Calculated properties

Ag2Al6AsP3S4 [#6], start: r²SCAN by G₀W₀@r2SCAN → lowest direct Eg^QP (G0W0 from r2SCAN) 3.28 eV, ΔEg (direct minus fundamental, G0W0 from r²SCAN) 0.00 eV
YInSe3 [Cmc21], start: r²SCAN by G₀W₀@r2SCAN → lowest direct Eg^QP (G0W0 from r2SCAN) 2.73 eV, ΔEg (direct minus fundamental, G0W0 from r²SCAN) 0.00 eV